Crystal & Method & Width of hyperbolic range [eV] & Mean interband ε2 from 800 to 2500 nm \\
\hline
L10 CoNi & DFT-r2SCAN & 0.00 & 32 \\